First-principles data

r2SCAN+rVV10 run on α-quartz SiO2(0001) with 9.7 geminal silanols per nm², reaction O-H* + WF6 → O-WF5* + HF (first ligand exchange), calculated in a cell of 1.44 square nanometers finished: top of the slab's occupied states referenced to vacuum before the step = -8.38 eV, slab ε_LUMO referenced to the vacuum level (before reaction) = -1.92 eV, vacuum-aligned highest occupied eigenvalue of the slab in the final state without any gas-phase product = -8.45 eV, lowest unoccupied energy level of the product slab with respect to vacuum, without any gaseous by-product = -5.23 eV
r2SCAN+rVV10 run on (2×1)-reconstructed Si(100) surface with each dimer atom capped by a single I, etch step F2(g) → F (on a further I) + F (on a further I), with none of the surface's bonds parted, and I-I formed (the first reaction of F2 near the Si-Si dimer bond of (*Si)2(*SiI)SiI), computational cell spanning 1.18 nm² in the surface plane (remark: includes the strain of a crowded layer; its k-points omit Γ, so the gap may be too wide) finished: highest occupied orbital energy of the initial slab on the absolute vacuum scale = -5.53 eV, position of the slab's lowest empty level prior to reaction, with the vacuum level set to zero = -4.13 eV